First-principles data

orthorhombic Ca$_3$GeSe$_4$ (space group Pmm2, orthorhombic) by r2SCAN+rVV10 and r2SCAN -> frequency of the strongest IR mode 198 1/cm, integrated intensity of the strongest infrared absorption band 581 km/mol, total infrared absorption intensity 2934 km/mol, largest ω$_{LO}$ among the polar modes 256 1/cm
benitoite-type barium zirconium silicate by r2SCAN -> frequency of the strongest IR mode 932 1/cm, integrated intensity of the strongest infrared absorption band 3533 km/mol, total infrared absorption intensity 12458 km/mol, largest ω$_{LO}$ among the polar modes 1100 1/cm
SmAsO4 (space group I41/amd) by r2SCAN -> frequency of the strongest IR mode 786 1/cm, integrated intensity of the strongest infrared absorption band 1680 km/mol, total infrared absorption intensity 4032 km/mol, largest ω$_{LO}$ among the polar modes 926 1/cm
monoclinic MgInF$_5$ (space group C2/c, monoclinic) by r2SCAN -> frequency of the strongest IR mode 586 1/cm, integrated intensity of the strongest infrared absorption band 376 km/mol, total infrared absorption intensity 1757 km/mol, largest ω$_{LO}$ among the polar modes 680 1/cm
Nd2AlO3N (space group I4mm) by r2SCAN -> frequency of the strongest IR mode 191 1/cm, integrated intensity of the strongest infrared absorption band 2365 km/mol, total infrared absorption intensity 7693 km/mol, largest ω$_{LO}$ among the polar modes 751 1/cm
rhombohedral La$_2$ZnNiO$_6$ (space group R-3, rhombohedral) by r2SCAN+U -> frequency of the strongest IR mode 597 1/cm, integrated intensity of the strongest infrared absorption band 1905 km/mol, total infrared absorption intensity 8096 km/mol, largest ω$_{LO}$ among the polar modes 656 1/cm
Bi1 Mg1 P1 Sr2 (space group No. 36) by r2SCAN+rVV10 and r2SCAN -> frequency of the strongest IR mode 194 1/cm, integrated intensity of the strongest infrared absorption band 436 km/mol, total infrared absorption intensity 1906 km/mol, largest ω$_{LO}$ among the polar modes 298 1/cm
α-Eu$_2$GeS$_4$ by r2SCAN and HSE06 -> frequency of the strongest IR mode 378 1/cm, integrated intensity of the strongest infrared absorption band 374 km/mol, total infrared absorption intensity 1956 km/mol, largest ω$_{LO}$ among the polar modes 419 1/cm
monoclinic Li$_4$Sr$_3$Ge$_2$N$_6$ (space group C2/m, monoclinic) by r2SCAN -> frequency of the strongest IR mode 688 1/cm, integrated intensity of the strongest infrared absorption band 2318 km/mol, total infrared absorption intensity 12369 km/mol, largest ω$_{LO}$ among the polar modes 787 1/cm
w-boron nitride (space group P6$_3$mc, hexagonal) by r2SCAN -> frequency of the strongest IR mode 1057 1/cm, integrated intensity of the strongest infrared absorption band 1180 km/mol, total infrared absorption intensity 1833 km/mol, largest ω$_{LO}$ among the polar modes 1300 1/cm [measured: BN (cubic, F-43m): zone-centre LO phonon 1305 cm⁻¹ (polycrystal, Raman scattering)]
tetragonal Ag$_2$GaBS$_4$ (space group I-4, tetragonal) by r2SCAN -> frequency of the strongest IR mode 603 1/cm, integrated intensity of the strongest infrared absorption band 1255 km/mol, total infrared absorption intensity 2761 km/mol, largest ω$_{LO}$ among the polar modes 629 1/cm
chalcopyrite Ga$_2$AsP by r2SCAN -> frequency of the strongest IR mode 339 1/cm, integrated intensity of the strongest infrared absorption band 299 km/mol, total infrared absorption intensity 1056 km/mol, largest ω$_{LO}$ among the polar modes 383 1/cm
In2Te3 (space group I41md) by r2SCAN+rVV10 and r2SCAN -> frequency of the strongest IR mode 142 1/cm, integrated intensity of the strongest infrared absorption band 214 km/mol, total infrared absorption intensity 559 km/mol, largest ω$_{LO}$ among the polar modes 209 1/cm
monoclinic BaLa$_2$WO$_7$ (space group P2$_1$/c, monoclinic) by r2SCAN -> frequency of the strongest IR mode 310 1/cm, integrated intensity of the strongest infrared absorption band 1792 km/mol, total infrared absorption intensity 12242 km/mol, largest ω$_{LO}$ among the polar modes 791 1/cm
tetragonal MgCoCr$_4$O$_8$ (space group I-4m2, tetragonal) by r2SCAN+U and HSE06 -> frequency of the strongest IR mode 474 1/cm, integrated intensity of the strongest infrared absorption band 4295 km/mol, total infrared absorption intensity 9352 km/mol, largest ω$_{LO}$ among the polar modes 729 1/cm
hexagonal GdTa$_7$O$_{19}$ (space group P-6c2, hexagonal) by r2SCAN and HSE06 -> frequency of the strongest IR mode 271 1/cm, integrated intensity of the strongest infrared absorption band 5736 km/mol, total infrared absorption intensity 45887 km/mol, largest ω$_{LO}$ among the polar modes 1001 1/cm
sillimanite (Al$_2$SiO$_5$) (space group Pnma, orthorhombic) by r2SCAN -> frequency of the strongest IR mode 561 1/cm, integrated intensity of the strongest infrared absorption band 784 km/mol, total infrared absorption intensity 6204 km/mol, largest ω$_{LO}$ among the polar modes 1233 1/cm
monoclinic thulium niobate by r2SCAN -> frequency of the strongest IR mode 585 1/cm, integrated intensity of the strongest infrared absorption band 1490 km/mol, total infrared absorption intensity 6378 km/mol, largest ω$_{LO}$ among the polar modes 846 1/cm
trigonal Sr$_3$Al$_3$Ge$_2$SbO$_{14}$ (space group P321, trigonal) by r2SCAN -> frequency of the strongest IR mode 708 1/cm, integrated intensity of the strongest infrared absorption band 2243 km/mol, total infrared absorption intensity 13922 km/mol, largest ω$_{LO}$ among the polar modes 886 1/cm
ZnInGaO4 (space group Cmcm) by r2SCAN -> frequency of the strongest IR mode 410 1/cm, integrated intensity of the strongest infrared absorption band 972 km/mol, total infrared absorption intensity 4181 km/mol, largest ω$_{LO}$ among the polar modes 746 1/cm
AgMgF6 (space group P-1) by r2SCAN and HSE06 -> frequency of the strongest IR mode 500 1/cm, integrated intensity of the strongest infrared absorption band 734 km/mol, total infrared absorption intensity 2237 km/mol, largest ω$_{LO}$ among the polar modes 640 1/cm
monoclinic Ca(N$_2$H$_4$)$_2$(BH$_4$)$_2$ (space group C2/m, monoclinic) by r2SCAN+rVV10 and r2SCAN -> frequency of the strongest IR mode 2436 1/cm, integrated intensity of the strongest infrared absorption band 905 km/mol, total infrared absorption intensity 6761 km/mol, largest ω$_{LO}$ among the polar modes 3485 1/cm
monoclinic KTcCl$_3$ (space group C2/c, monoclinic) by r2SCAN+rVV10 and r2SCAN -> frequency of the strongest IR mode 310 1/cm, integrated intensity of the strongest infrared absorption band 133 km/mol, total infrared absorption intensity 435 km/mol, largest ω$_{LO}$ among the polar modes 401 1/cm
hexagonal cesium vanadium trichloride (CsVCl$_3$) (space group P6$_3$/mmc, hexagonal) by r2SCAN+U+rVV10 and HSE06 -> frequency of the strongest IR mode 255 1/cm, integrated intensity of the strongest infrared absorption band 184 km/mol, total infrared absorption intensity 455 km/mol, largest ω$_{LO}$ among the polar modes 324 1/cm